Simulation summary

grain-boundary diffusion of Mn in the fcc Cu Σ5 (001) twist boundary | DFT (PBEsol) (remark: the same calculation in r2SCAN missed its lab check; may depend on the cell's width) | interstitial or interstitialcy Mn defect energy, with the most stable Mn state there as zero 0.65 eV